Within PET-OMat-S (machine-learned potential), Co1 Ga3 Mg2 Rh1 (space group Cm) (superlattice period 1 + 1) is found to have a Debye temperature from elastic wave velocities of 322.5 K.

Co1 Fe1 Ir4 Mo2 (space group Pmmm) (superlattice period 1 + 1) was studied in GGA-PBEsol, where its Debye temperature from elastic wave velocities equals 488.2 K.

zirconium germanate (space group Cmmm) was studied in MACE-MPA-0 (machine-learned potential), where its Debye temperature from elastic wave velocities equals 617.0 K.

CaAu2Sn2 (space group C2/m) was studied in PET-MAD-S 1.6 (machine-learned potential), where its Debye temperature from elastic wave velocities equals 156.1 K.

Within SevenNet-0 (machine-learned potential), Mg1 Sb4 Sn2 Zn1 (space group I-4) (superlattice period 1 + 1) is found to have a Debye temperature from elastic wave velocities of 144.6 K.

Within GGA-PBEsol, Si1 Ti1 Zr1 (space group Pma2) (superlattice period 2 + 2) is found to have a Debye temperature from elastic wave velocities of 404.9 K.

Within MACE-MPA-0 (machine-learned potential), Au1 Cd1 Y4 Zn2 (space group Pmm2) (superlattice period 1 + 1) is found to have a Debye temperature from elastic wave velocities of 240.7 K.

ordered Sc3Hf0.5Zr0.5 (space group Pm) (superlattice period 1 + 1) was studied in PET-OMAD-S (machine-learned potential), where its Debye temperature from elastic wave velocities equals 284.8 K.